Mn2Ti5N8 [I4/mmm] / r2SCAN / G-modulus 172 GPa / tensile modulus 418 GPa